Computed values

CaAu [Pnma] / r2SCAN / field gradient Vzz (Ca): -1.20 ×10²¹ V/m² / field gradient's asymmetry (Ca): 0.75 / quadrupole coupling size (Ca): 1.18 MHz / highest NQR line (Ca): 0.238 MHz